| crystal | symmetry | theory | result |
|---|---|---|---|
| Ba2GaSnAs | P21/m | HSE06 hybrid DFT | calculated min. direct gap 0.53 eV; calculated E$_g$^SOC 0.20 eV; calculated lowest direct bandgap including spin-orbit interaction 0.54 eV |
| CdIn$_2$NpCl$_8$ | P2/m, #10 | HSE06 hybrid DFT | calculated min. direct gap 1.76 eV |
| FeScF$_6$ | Fm-3m, #225 | HSE06 hybrid DFT | calculated min. direct gap 5.71 eV |
| CsZnScSe$_3$ | Cmcm, #63 | HSE06 hybrid DFT | calculated min. direct gap 2.66 eV; calculated E$_g$^SOC 2.50 eV |
| K3Ca2SbO6 | C2/m | r2SCAN meta-GGA | calculated min. direct gap 3.67 eV; calculated E$_g$^SOC 3.48 eV |
| C$_7$H$_6$CuIN$_4$ | P-1, #2 | HSE06 hybrid DFT | calculated min. direct gap 2.52 eV; calculated E$_g$^SOC 2.43 eV; calculated lowest direct bandgap including spin-orbit interaction 2.46 eV |
| Na$_3$H$_2$F | C2/c, #15 | HSE06 hybrid DFT | calculated min. direct gap 5.48 eV; calculated E$_g$^SOC 5.21 eV |
| BaNiF$_5$ | Immm, #71 | r2SCAN+U | calculated min. direct gap 2.21 eV |
| Tl$_3$PO$_4$ | P6$_3$, #173 | HSE06 hybrid DFT | calculated min. direct gap 3.64 eV; calculated E$_g$^SOC 3.28 eV; calculated lowest direct bandgap including spin-orbit interaction 3.56 eV |
| SrPb$_2$S$_3$ | Immm, #71 | HSE06 hybrid DFT | calculated min. direct gap 2.08 eV; calculated E$_g$^SOC 1.35 eV; calculated lowest direct bandgap including spin-orbit interaction 1.35 eV |
| C6H11NO2 | P-1 | HSE06 hybrid DFT | calculated min. direct gap 6.60 eV; calculated E$_g$^SOC 6.59 eV |
| AgTaF$_6$ | R-3, #148 | HSE06 hybrid DFT | calculated min. direct gap 5.57 eV; calculated E$_g$^SOC 5.26 eV; calculated lowest direct bandgap including spin-orbit interaction 5.36 eV |